Simulation summary

Calculations on an extra La atom in amorphous MgSiO3 (Fermi level at mid-gap) with HSE06 on r²SCAN geometries (remark: not checked against measurements; a learned potential made the glass) yield a most stable charge state of 3 e.